Simulation summary

| Compound | Symmetry | Case | experiment | Theory | Remark | Result |
|---|---|---|---|---|---|---|
| the gas-phase oxidative addition Ir(MeCp) + SiH2Cl2 → Ir(SiH2Cl)(MeCp)Cl | - | - | - | PW6B95-D3(BJ)//ωB97X-D3(BJ) | the same calculation in ωB97M-V missed its lab check on transition metals' reaction enthalpies; strong spin-orbit coupling is left out | enthalpy change from reactants to products at 298 K -322.1 kJ mol⁻¹ |
| amorphous SiO2 surface with an OH density of 4.1 nm⁻² | - | reaction O-[C6H15Si]* + Hf(NMe2)4 → O-Hf(NMe2)3* + [C6H15Si]NMe2 (Hf(NMe2)4 = tetrakis(dimethylamido)hafnium) at a full inhibitor layer of butyl(dimethylamino)dimethylsilane (bound by SiMe2(nBu)(NMe2) + H* → SiC6H15* + C2H7N; 2.1 per nm²), supercell area of 1.45 nm² | - | ωB97M-V//r²SCAN+rVV10 | not checked against measurements; from a constrained structure, not a true saddle; one patch of a glass that a learned potential made; the slab has a lower form; the true top may be higher | TS energy relative to separated reactants 0.68 eV; activation barrier from the adsorbed state 1.60 eV |
| clean TiN(100) | - | reaction Ru(chd)(CO)3 → C9H7O3Ru* + H* (by C-H scission, with the H going to the surface's N; Ru(chd)(CO)3 = tricarbonyl(1,3-cyclohexadiene)ruthenium), supercell area of 1.16 nm² | - | r²SCAN+rVV10 | this method missed its lab check on barriers | activation barrier from the adsorbed state 1.32 eV; TS energy relative to separated reactants -0.29 eV |
| hydroxylated m-ZrO2(-111), bridging OH coverage 4.5 nm⁻² | - | reaction O-H* + Ru(EtCp)2 → O-Ru(EtCp)* + EtCpH (Ru(EtCp)2 = bis(ethylcyclopentadienyl)ruthenium) at a full inhibitor layer of aniline (bound by aniline + OH* → C6H6N* + H2O; 2.3 per nm²), supercell area of 1.33 nm² | - | r²SCAN+rVV10 | not checked against measurements | energy of the separated products relative to the separated reactants 1.48 eV |
| AlN(0001), with NH2 on three in four of the top Al atoms and NH3 on the rest | - | Hf(NO3)4 adsorbed, 1.00 nm² cell, gas at 10 Pa | - | transition-state theory on r²SCAN+rVV10 | not checked against measurements; the adsorbed molecule has a nearly broken bond; the polar slab has an unscreened field | log10(θ) at adsorption-desorption equilibrium for the intact molecule, 250 °C, reactions ignored -8.4 |
| HfO2 (polar orthorhombic Pca2₁) doped with Al on 6.25% of the cation sublattice and charge-balanced by vacancies on 1.56% of O sites | - | +1% biaxial strain relative to the polar phase's (001) plane, lowest-energy orientation for this phase, one Hf30Al2O63 SQS cell | - | LDA | not checked against measurements | shortest cell edge in the pseudocubic setting 4.932 Å; middle pseudocubic lattice parameter 5.008 Å; length of the longest pseudocubic cell edge 5.218 Å |
| cubic SiC (3C, F-43m) with 3.12% of the silicon atoms replaced by bismuth (1.5×10²¹ cm⁻³) | - | periodically doped with neutral impurities, r2SCAN cell parameters from before doping, excluding SOC | - | LAK on r²SCAN geometries | not checked against measurements | Fermi level position above the conduction band edge of the undoped host in the rigid-band approximation (RBA) at the same electron count 0.627 eV; rigid-band density of states at the Fermi level of the undoped host at the same electron concentration 4e+21 per eV per cm³ |
| low-density a-InGaZnO4 (ρ = 4.75 g/cm³) | - | O atom (bonded to 3 In and 1 Zn; 2.59 Å from the defect) at interstitial H (charge -1; as H on metal; nearest metals In at 1.8 Å, Ga at 2.8 Å, In at 3.1 Å, In at 3.1 Å and Zn at 3.2 Å) | - | LAK on r²SCAN geometries | such values missed their lab check; a learned potential made the glass; usually not the lowest form at this charge | ¹⁷O quadrupole coupling constant (C_Q) 3.51 MHz |
| cyclo[CCCHCHCHCH] surface species on molybdenum (321) | - | - | - | rev-vdW-DF2 | - | shortest C-Mo distance (adsorbate C, surface Mo) 2.18 Å; length of the longest C-C bond within the adsorbed species 1.48 Å |
| gas-phase reaction In(NEt2) → In(NHEt) + C2H4 | - | - | - | ωB97M(2)//PBE0-D3(BJ) | not checked against measurements | reaction enthalpy change, ΔH_rxn (298 K) 84.6 kJ mol⁻¹ |
| interstitial H in amorphous In-Ga-Zn-O with an In:Ga:Zn atomic ratio of 1:2:1 | - | N = 171 atoms, sample 6 | - | r2SCAN | a learned potential made the glass; the activation energy is too high, to judge by measurements | activation energy for long-range migration out of the deepest trap site, charge +1 1.32 eV |
| F-terminated Si(111) (one F per surface Si atom) | - | etch step (*Si)3SiF + H2O(g) → (*Si)2SiF(OH) + *SiH (H2O breaking the Si-Si back bond), in-plane cell area of 1.15 nm² | - | HSE06-D3(BJ)//r²SCAN+rVV10 | its k-points omit Γ, so the gap may be too wide | calculated thin-slab energy gap before the reaction step, taking surface states into account 1.74 eV; E_HOMO − E_vac of the slab before reaction -7.18 eV; vacuum-aligned LUMO level of the starting slab -5.44 eV; calculated band gap of the thin slab at the transition state, including surface states 1.73 eV; calculated electronic gap of the thin slab model with surface-bound products, counting surface states 1.73 eV |
| amorphous oxide with a metal composition of In:Ga:Zn = 3:1:1 | - | Zn atom (neighbours O at 1.97, 2.03, 2.07 and 2.19 Å; H at 1.86 Å; nearest metal Zn at 2.96 Å; 1.79 Å from the defect) at an O vacancy holding one H (charge +1; as H on metal; the missing O was bonded to 2 In and 2 Zn; nearest metals Zn at 1.8 Å, In at 2.2 Å, Zn at 2.6 Å, In at 3.1 Å and Ga at 3.1 Å) | - | HSE06 ΔSCF on r²SCAN geometries | not checked against measurements; a learned potential made the glass; without the cell's charged background, about 0.2 eV higher per unit of positive charge | zinc 2p core-level binding energy minus its mean value in the film without defects 0.14 eV |
| [CeF4(OH)(H2O)]2- (solvent: water) | - | octahedral, spin multiplicity 2 | - | ωB97M-V/SMD//B3LYP-D4 with 12 explicit outer waters | - | Σq_IAO(outer H2O) -0.64 e |
| the 180° domain wall on (10-10) in wurtzite Al0.917Ga0.083N | - | the zigzag inversion boundary IDB*, one random arrangement of 216 sites | - | LDA on r²SCAN+rVV10 geometries | not checked against measurements | γDW 272 mJ/m²; mean domain-wall motion barrier (rigid planar wall, one step) 539 mJ/m² |
| Si-terminated NiSi(100) surface, MnP structure type, atomically flat and clean | - | as-cut d12 = 0.87 Å, second layer (Ni), 1x1 surface unit cell | - | r²SCAN + Boltzmann transport | this method missed its lab check on pure metals | surface diffuseness 1 − p (0 = fully specular) 0.343; resistivity increase due to surface scattering times film thickness, per surface, for thick films, averaged over the direction of current flow 8.17 μΩ cm nm; excess resistivity × film thickness per surface, thick-film limit, for current flow along [010] 10.08 μΩ cm nm; excess resistivity × film thickness per surface, thick-film limit, for current flow along [001] 6.27 μΩ cm nm; degree of diffuse electron scattering 1 - p without relaxation (0 when purely specular) 0.348; excess resistivity × film thickness per surface, thick-film limit, assuming completely diffuse surface scattering 23.83 μΩ cm nm |
| TiO2 (anatase, 16 f.u.) with 2 of the Ti sites occupied by Nd and 1 of the O sites vacant | - | energetically preferred among sampled configurations, mechanically free, P1 structure, axes a ≤ b of the anatase parent cell | - | PBEsol on r²SCAN+rVV10 geometries | not checked against measurements | average Born effective charge of Nd along the a axis 3.82 e; mean Born charge of neodymium in the b direction 4.32 e; Born effective charge along c averaged over all Nd ions 4.67 e; average Born effective charge of Ti along the a axis 5.82 e; mean Born charge of titanium in the b direction 6.14 e; Born effective charge along c averaged over all Ti ions 5.23 e |
| first transition state in the aqueous cleavage of the Si-C bond of SiF3-CH3 (a cluster model of a low-k organosilicate) by NH2O⁻ | - | 3 further explicit waters, etchant at 1 mol/L, associative path; at this point: Si-O forms and H transfer | - | B3LYP-D4/C-PCM | - | d(Si–C) for the bond to the leaving group 1.819 Å; imaginary frequency magnitude 41 cm⁻¹; d(Si–O) of the forming bond 2.998 Å; attack angle relative to the bond to the leaving group 79 ° |
| gaseous acetylacetone (enol) (Hacac) | - | C atom (bonded to O and 2 C; C-O 1.25 Å, C-C 1.43 to 1.50 Å), single molecule in vacuum | - | PBEsol ΔSCF on r²SCAN+rVV10 geometries | - | C 1s binding energy (referenced to the vacuum level, calibrated to one measured line) 292.84 eV; C 1s binding energy shift relative to C bonded to 4 H in gas-phase CH4 2.00 eV |
| niobium disilicide (10-12) | P6422 | outer planes as cut: NbSi/Si/Si/Si at depths of 0.0/0.4/0.8/0.9 Å | NbSi2 (P6222): work function = 4.2 eV | r²SCAN+rVV10//rev-vdW-DF2 | not checked against measurements; the surface reconstructs far from this termination | work function Φ 4.05 eV |
| Mo native oxide, modeled as a-MoO3 with 4.1 OH/nm² | - | reaction O-H* + HfCl4 → O-HfCl3* + HCl at a full inhibitor layer of aniline (bound by aniline + OH* → C6H6N* + H2O; 2.7 per nm²), A = 1.46 nm², P = 10 Pa | - | transition-state theory on HSE06-D3(BJ)//r²SCAN+rVV10 | not checked against measurements; from a constrained structure, not a true saddle; one patch of a glass that a learned potential made; with estimated vibrations | activation energy for reaction out of the adsorbed state from the Arrhenius equation at 250 °C 0.75 eV; log10 of the rate constant from the adsorbed state in s⁻¹ at 250 °C 5.9; log10 of the reaction probability at 250 °C 0.0 |
| gas-phase reaction Ge(dmp)2 → Ge(dmp) + dmp | - | dmp: 3-dimethylaminopropyl | - | PBE0-D3(BJ) | not checked against measurements | bond dissociation enthalpy, ΔH_298 266.5 kJ mol⁻¹; ΔrS(298 K, 1 bar) 227 J/(mol K) |
| Ru(0001)-(2×2) with 0.25 ML of O in hcp sites | - | surface Ru atom (bonded to O and 9 Ru, and to In of the adsorbate; 1.2 Å below the adsorbate-free surface's top heavy atom; one of 3 alike) beside intact adsorbed InMe3, coverage 0.99 × 10¹⁴ cm⁻² | - | PBEsol ΔSCF on r²SCAN+rVV10 geometries | its lab check passed, but had no case like this; at best metastable, as a reacted form is lower | binding energy Eb of the ruthenium 3d5/2 level with respect to the Fermi energy after calibration to one experimental line 280.06 eV; binding energy offset of the ruthenium 3d5/2 photoemission peak from the substrate's own peak 0.07 eV |
| reaction CBrI3(g) + e⁻ → CBrI2⁺(g) + I⁻(g) + e⁻ | - | - | - | B2GP-PLYP-D3(BJ)//ωB97X-D3(BJ) | not checked against measurements | 0 K thermochemical threshold energy 6.23 eV |
| Al(N(CH3)2)F2 on the Al/Ni-terminated NiAl(110) surface | - | - | - | RPBE//rev-vdW-DF2 | the same calculation in rev-vdW-DF2 missed its lab check | adsorption energy (negative values indicate binding) -1.14 eV; formation energy E_f with respect to solid aluminum and gaseous CH4, NH3, HF and H2 -1.54 eV |
| gaseous RhF2(OH)⁻ | - | doublet, anion of: difluoro(hydroxo)rhodium | - | PBE0-D3(BJ)//ωB97X-D3(BJ) | - | electronic spin-state splitting E_quartet − E_doublet 0.29 eV |
| 4H-carborundum | - | H-H pair (H_i–H_i), minimum-energy configuration at every charge state | - | DD-r²SCAN | not checked against measurements | lowest eigenvalue of the elastic dipole tensor in charge state 0 (positive for lattice expansion) 5.5 eV; second-largest principal component of the elastic dipole tensor for charge state 0 (positive if the defect expands the lattice) 7.2 eV; largest eigenvalue of the defect force-dipole tensor at charge 0 (positive when the defect expands the lattice) 7.2 eV |
| As-terminated In0.5Ga0.5As(001)/Al2O3 heterostructure | - | As atom (bonded to 1 Al at 2.43 Å, 1 Ga at 2.44 Å and 1 In at 2.61 Å; 4.5 Å from the defect's centre; 1.0 Å into the In0.5Ga0.5As from the interface) at an As dangling bond (backed by one Al, one Ga and one In) (charge -1; 0.8 Å into the In0.5Ga0.5As from the interface) in a stack | - | PBEsol ΔSCF on HSE06 geometries | atoms' shifts narrowly missed their lab check; one small model of the interface; the alloy is an ordered stand-in | ΔEB(As 3d) with respect to the mean EB inside the In0.5Ga0.5As without the defect -0.83 eV; initial-state part of ΔEB(As 3d) w.r.t. the mean EB of interior sites in In0.5Ga0.5As with the defect absent -0.96 eV; final-state shift ΔE_fin(As 3d) relative to the defect-free In0.5Ga0.5As interior mean 0.13 eV |
| amorphous gallium-zinc oxide (2:1 Ga:Zn) | - | O atom (bonded to 1 Ga and 2 Zn; 3.00 Å from the defect) at an O vacancy holding two H (charge +2; as one H on metal and a hydroxyl; the missing O was bonded to 3 Ga; nearest metals Ga at 1.6 Å, Ga at 2.0 Å, Ga at 2.3 Å, Zn at 3.1 Å and Ga at 3.2 Å) | - | r2SCAN | not checked against measurements; a learned potential made the glass; without the cell's charged background, about 0.2 eV higher per unit of positive charge; with the core hole its sign may differ | O 1s binding energy shift in the initial-state approximation, relative to the O mean in the pristine film 0.33 eV; change in the atom's initial-state O 1s binding energy on introducing the defect 0.25 eV |
| reaction AgCl(NH3)(g) + e⁻ → AgCl⁻(g) + NH3⁺(g) + e⁻ | - | - | - | B2GP-PLYP-D3(BJ)//ωB97X-D3(BJ) | not checked against measurements | 0 K thermochemical threshold energy 9.83 eV |
| CFClI⁻ formation by electron attachment to gas-phase CFClI2 with loss of a neutral iodine atom | - | - | - | PBE0-D3(BJ)//ωB97X-D3(BJ) | not checked against measurements | 0 K thermochemical threshold energy -0.39 eV |
| clean GaN(10-10) | - | surface Ga atom (bonded to 3 N, and to C of the adsorbate; 0.2 Å above the adsorbate-free surface's top heavy atom) beside reacted InMe3 (split into CH3In (on Ga and N), CH3 (on N) and CH3 (on Ga)), coverage 1.01 × 10¹⁴ cm⁻² | - | r²SCAN ΔSCF on r²SCAN+rVV10 geometries | its lab check passed, but had no case like this; other products may be lower | binding energy offset of the gallium 2p3/2 photoemission peak from the substrate's own peak -0.53 eV; ΔBE_initial(Ga 2p3/2) vs. substrate peak -0.62 eV; final-state (screening) contribution to the Ga 2p3/2 binding energy shift from the substrate line 0.09 eV |